According to r2SCAN on r2SCAN+rVV10 geometries, a C atom (in C6H19HfN4; bonded to 3 H and C; one of 2 alike) of the adsorbed product of the step O-Hf(NEtMe)3* + N2H4 → O-Hf(NEtMe)2(NHNH2)* + HNEtMe (earlier: Hf(NEtMe)4 binds at O-H and loses NEtMe as HNEtMe) on α-cristobalite SiO2(101) with 4.9 single silanols per nm² (coverage 0.61 per nm²) (remark: the product may have lower forms) has a Bader charge of C (ground state) of 0.06 e, a Bader charge of C (with the core hole, counting its charge) of -1.08 e, an adsorbate's gain of Bader electrons with the core hole (which overstates the charge transfer) of 0.06 and a range of the initial-state C 1s shifts over the like atoms (highest less lowest) of 0.15 eV.